At the DFT (PBEsol) level, FeSe in P63/mmc (+1.5% uniaxial strain along [1-100], other dimensions held) shows a mean nearest-neighbour distance of 2.469 Å, a minimum first-shell distance around Fe of 2.453 Å and a longest Fe bond length in the first coordination shell of 2.502 Å.